DFT results

compound, system, theory, remark, average silicon–oxygen distance for the bonds that attach the adsorbate to the surface [Å], mean Bader charge summed over the atoms of a molecule's largest adsorbed fragment [e], change in the cell's dipole moment from the uninhibited surface (positive if its positive end points outward) [e Å]
wurtzite-type CoO(0001) surface with a bridging OH coverage of 5.7 nm⁻² (model of the native oxide of Co), "inhibitor layer of bis(dimethylamino)dimethylsilane (bound by SiMe2(NMe2)2 + H* → SiC4H12N* + C2H7N), 1.40 nm² cell, 0.7 molecules per nm²", r2SCAN+rVV10, this form may be reached only by further steps, 1.63, 0.84, 0.23